First-principles data

Compound  System  Theory  Remark  Schottky barrier for electrons ΦBn (P away from the contact) [eV]  EC − EF at the interface that the polarisation points towards [eV]  φBp at the interface where P points from the electrode into the film [eV]  Depth of the valence-band maximum below the electrode Fermi level (P toward the interface) [eV]
MFM capacitor at V = 0 (film: Pca21 ZrO2 (111), both electrodes: Ru (0001))  thickness 6 cation layers, hcp-Ru strained to the film's in-plane lattice, single domain, abrupt interfaces, cubic fluorite as the polarization reference  TASK on r2SCAN+rVV10 geometries  the same calculation in HSE06 missed its lab check  1.96  2.21  3.12  2.88
tetragonal (P4mm) PbTiO3(001) sandwiched between SrO-terminated SrRuO3(001) electrodes under short-circuit conditions  thickness 17 cation planes, terminated by TiO2, in-plane biaxial strain -3%, SrRuO3 in the cubic perovskite structure strained to match the ferroelectric, abrupt junctions, single-domain state  r2SCAN+rVV10  the same calculation in HSE06 missed its lab check; sensitive to spin; carriers spilled into the film in r2SCAN+rVV10, so barriers and fields reflect a pinned band edge, not the interface  2.26  -0.57  -0.24  2.59
MFM capacitor at V = 0 (film: Pca21 Hf0.5Zr0.5O2 (001), both electrodes: Mo (110))  8 cation planes thick, ordered alloy, bcc Mo strained to fit the film, single domain, polarization counted from cubic fluorite, with Si in place of all the outermost cations at its top interface, polarized toward the top interface  PBEsol on r2SCAN+rVV10 geometries  the same calculation in HSE06 missed its lab check; an interface reacted  1.29  0.68  2.73  3.34
shorted parallel-plate capacitor made of (0001)-oriented WZ AlN and (111)-oriented, titanium-terminated TiN electrodes  monodomain ferroelectric 16 cation layers thick, rocksalt-structured TiN strained to be commensurate with it, sharp interfaces  r2SCAN+rVV10  the same calculation in HSE06 missed its lab check; sensitive to spin  2.12  2.49  2.82  2.44
a shorted capacitor of polar (Pca21) Hf0.5Zr0.5O2 (111) between Ru(0001) electrodes  8 cation planes thick, ordered alloy, hcp Ru strained to fit the film, abrupt single-domain model, polarization counted from cubic fluorite  LDA on r2SCAN+rVV10 geometries  the same calculation in HSE06 missed its lab check  1.51  1.71  2.45  2.26
capacitor stack at 0 V (film: wurtzite Al0.86Sc0.14N (0001), both electrodes: Ru (0001))  abrupt-interface single-domain model, film of 8 cation layers, zigzag-chain ordering of the minority cation, hcp Ru coherently strained to the film  HSE06 band edges on the r2SCAN+rVV10 line-up  this method missed its lab check  2.23  2.55  2.60  2.28
shorted parallel-plate capacitor made of (0001)-oriented WZ Al0.67Sc0.33N and (111)-oriented, carbon-terminated TaC electrodes  film thickness 8 cation planes, less abundant cation ordered in zigzag chains, rock-salt-structured TaC strained in-plane to match the film, atomically sharp interfaces, single-domain state  RPBE on r2SCAN+rVV10 geometries  the same calculation in HSE06 missed its lab check  1.58  1.96  1.45  1.07
a shorted capacitor of wurtzite Al0.67Sc0.33N (0001) between Al(111) electrodes  8 cation planes thick, ordered alloy with zigzag chains of the rarer cation, fcc Al strained to fit the film, abrupt single-domain model, with 1/3 N added for each outermost cation at its top interface, polarized away from the top interface  LDA on r2SCAN+rVV10 geometries  the same calculation in HSE06 missed its lab check; an electrode reconstructed  0.55  0.80  2.28  2.03
tetragonal (P4mm) BaTiO3(001) sandwiched between RuO2-terminated SrRuO3(001) electrodes under short-circuit conditions  17 cation planes thick, ending in BaO, cubic perovskite SrRuO3 strained to fit the film, abrupt single-domain model, with Pb in place of all the outermost cations at its top interface, polarized toward the top interface  RPBE on r2SCAN+rVV10 geometries  the same calculation in HSE06 missed its lab check; sensitive to spin; a band edge may be pinned at the Fermi level  0.87  0.19  1.02  1.70
polar tetragonal (P4mm) PbTiO3(001) slab between the (001) faces of two short-circuited platinum electrodes  17 cation planes thick, ending in PbO, fcc Pt strained to fit the film, single domain, with Ba in place of all the outermost cations at its top interface, polarized toward the top interface  r2SCAN+rVV10  the same calculation in HSE06 missed its lab check; carriers spilled into the film in r2SCAN+rVV10, so barriers and fields reflect a pinned band edge, not the interface  1.17  -0.07  0.82  2.06
a shorted capacitor of wurtzite AlN (0001) between LaO-ended LaNiO3(001) electrodes  8 cation planes thick, cubic perovskite LaNiO3 strained to fit the film, abrupt single-domain model  PBEsol on r2SCAN+rVV10 geometries  the same calculation in HSE06 missed its lab check; an electrode reconstructed; a band edge is near the Fermi level in r2SCAN+rVV10, so carriers may spill into the film  4.00  0.02  0.06  4.04
MFM capacitor at V = 0 (film: Pca21 Hf0.5Zr0.5O2 (001), both electrodes: Zr (0001))  d = 8 cation planes, ordered cation sublattice, hcp Zr strained to be commensurate with the film, one domain, abrupt junctions, P referred to the cubic fluorite parent phase  PBEsol on r2SCAN+rVV10 geometries  the same calculation in HSE06 missed its lab check; the electrode is strained by up to 6.6%; an electrode reconstructed  0.72  1.15  3.32  2.89